Simulation summary

PET-MAD-S 1.6 (machine-learned potential) gives ordered ZrMo0.25W0.75Si (C2/m) a bulk modulus of 176 GPa.

SevenNet-0 (machine-learned potential) gives HfPtZn (P-62m) a bulk modulus of 152 GPa.

DFT-PBEsol predicts that PdNi2InSb (palladium nickel indium antimonide) (P3m1) has a bulk modulus of 141 GPa.

DFT-PBEsol predicts that Sn5Ge7 (tin germanide) (Cm) has a bulk modulus of 54 GPa.

PET-MAD-S 1.6 (machine-learned potential) gives Hf2AgS4 (hafnium silver sulfide) (Fd-3m) a bulk modulus of 88 GPa.

hybrid DFT (HSE06) predicts that the Ir-Co-Rh-Al compound IrCoRhAl4 (Amm2) has a bulk modulus of 181 GPa.

DFT-PBEsol gives Ba2SeH2 (P-3m1) a bulk modulus of 34 GPa.

PET-OMat-S (machine-learned potential) gives Rb2Mg2BiAs (rubidium magnesium bismuth arsenide) (Imma) a bulk modulus of 17 GPa.

MACE-MPA-0 (machine-learned potential) predicts that the Sr-Mg-Pt-Ga compound SrMgPtGa2 (Imm2) has a bulk modulus of 51 GPa.

DFT (r2SCAN) predicts that the Ta-V-Cr-Ga compound Ta5VCrGa (Pmm2) (remark: doubtful) has a bulk modulus of 179 GPa.

PET-OMat-S (machine-learned potential) gives ordered In0.125Ga0.125Al0.75N (P3m1) a bulk modulus of 177 GPa.

DFT-PBEsol predicts that the Nb-Ni-Zn compound NbNi2Zn3 (P4/mmm) has a bulk modulus of 167 GPa.

PET-OMat-S (machine-learned potential) predicts that the Ir-Cu-Ga compound Ir4CuGa3 (I4/mmm) has a bulk modulus of 219 GPa.

DFT-PBEsol predicts that Sc4SbTeSeS (P2/m) has a bulk modulus of 83 GPa.

EAM (force field) predicts that the Pt-Pd-Ni compound Pt2PdNi4 (R3m) has a bulk modulus of 171 GPa.

DFT (r2SCAN) gives Y2GaTe (yttrium gallium telluride) (R-3m) a bulk modulus of 61 GPa.